Simulation summary

When NaMoCl6 (R-3) is calculated with PBEsol, the net spin moment is 0.12 μB per atom.